Q: What does HSE06 ΔSCF on r²SCAN+rVV10 geometries give for an O atom (in C4H11OSi; bonded to C and Si; accepting 2 H bonds from O) of the adsorbed product of the step O-H* + SiMe3(OEt) → O-SiMe2(OEt)* + CH4 on (101) face of alpha-cristobalite SiO2 carrying 4.9 hydroxyls per square nanometre as single silanols (coverage 0.61 per nm²) (remark: its lab check passed, but had no case like this; the product may have lower forms)?
A: The BE(O 1s) relative to E_vac of the surface prior to adsorption (single-line experimental calibration) is 538.30 eV and the oxygen 1s core-electron binding energy shift (ΔCEBE) from the same level in the substrate is 0.35 eV.